Computed values

Compound  Symmetry  Theory  Result
VCuZn2  P4/mmm  r²SCAN  optical reflectivity R at 450 nm 57 %; optical reflectivity R at 550 nm 56 %; optical reflectivity R at 633 nm 54 %; optical reflectivity R at 650 nm 54 %
orthorhombic NiRu5Ga6  Immm  r²SCAN  ΔH_f -0.36 eV/atom
monoclinic Ag2HgSnF8  P2/m  HSE06  calculated E_gap 2.65 eV
HfAuZn  P63/mmc  r²SCAN  n(Hf 5d) per atom summed over filled states 3.5; normalized first moment of the occupied Hf 5d projected density of states about E_F -2.84 eV; n(Au 5d) per atom summed over filled states 9.4; normalized first moment of the occupied Au 5d projected density of states about E_F -5.86 eV; n(Zn 3d) per atom summed over filled states 10; normalized first moment of the occupied Zn 3d projected density of states about E_F -7.60 eV